Computed values

We ran GFN1-xTB (tight binding) on CoNi4Si10 (I4/m, No. 87) (ε_biax = +1% in the (001) plane) and found that its E_strain is 0.226 meV atom⁻¹ and its average in-plane stress (tensile positive) is 0.543 GPa.
When InGaAl2O6 (Cm, No. 8) is calculated with PBEsol (remark: doubtful: it includes the strain energy of another functional's geometry), the formation energy from the elements is -2.33 eV/atom.
We ran r2SCAN on TiHf2SiO8 (Pm, No. 6) and found that its ρ is 7.224 g/cc, its average nearest-neighbor distance is 1.919 Å, its cell length a is 4.576 Å, its unit-cell parameter b is 3.046 Å, its c-axis lattice parameter is 9.252 Å and its β (conventional cell) is 91.04 °.
When Si3C2Ge (Cm) (+1.5% biaxial strain in the (001) plane) is calculated with LDA, the electronic density of states near the Fermi level (within about 0.4 eV) is 0.117 states/eV per atom.
We ran PBEsol on L12 Fe3Ga (Pm-3m) and found that its formation energy from the elements is -0.13 eV/atom.
When a 2D form of SnPtS3Se (+1.5% uniaxial strain along the shortest lattice vector) is calculated with PBE, the E_strain is 1.886 meV atom⁻¹ and the in-plane uniaxial stress (+ tensile, − compressive) is 1.059 N/m.
We ran PBE on CdHgSTe (P4/mmm, No. 123) and found that its electronic density of states near the Fermi level (within about 0.2 eV) is 0.283 states/eV per atom.
We ran PBEsol on RhCo (R-3m, No. 166) and found that its electronic density of states near the Fermi level (within about 0.2 eV) is 1.530 states/eV per atom, its Fermi velocity averaged over the Fermi surface is 3.595 10⁵ m/s, its degree of spin polarisation around EF is -16.38 % and its largest local magnetic moment (spin contribution) is 1.718 μ_B.
When Li2ClI (Amm2, No. 38) is calculated with LDA, the formation energy from the elements is -1.72 eV/atom.
When CdZn2O3 (I-4m2) is calculated with PBEsol, the lowest optical phonon frequency at Γ (imaginary shown as negative) is 73.56 cm⁻¹.
When lonsdaleite (carbon) (P6_3/mmc, No. 194) (ε_biax = +1% in the (0001) plane) is calculated with LCBOP (force field), the E_strain is 4.334 meV atom⁻¹ and the average in-plane stress (tensile positive) is 11.96 GPa.
When copper antimony diselenide (R3m, No. 160) is calculated with r2SCAN, the electronic density of states near the Fermi level (within about 0.2 eV) is 0.463 states/eV per atom and the Fermi velocity averaged over the Fermi surface is 4.142 10⁵ m/s.
We ran LDA on W2O3S3 (Cmm2, No. 35) (remark: doubtful: it includes the strain energy of another functional's geometry) and found that its formation energy from the elements is -1.21 eV/atom.
When TiPb3O6 (P4/mmm, No. 123) is calculated with PBEsol (remark: doubtful: the gap is so narrow that the bands may be inverted), the reciprocal of the direction-averaged inverse hole effective mass is 0.576 m₀.
When In5AlP4As2 (Cm, No. 8) (ε_biax = +3% in the (001) plane) is calculated with PBEsol, the cell length a is 22.27 Å, the unit-cell parameter b is 4.280 Å, the c-axis lattice parameter is 7.106 Å, the ρ is 4.574 g/cc, the average nearest-neighbor distance is 2.527 Å and the shortest As–X distance (X in the first shell) is 2.516 Å.
When InGa3O6 (Cm) is calculated with CHGNet 0.3.0 (machine-learned potential), the average volume per atom is 11.8 Å3/atom.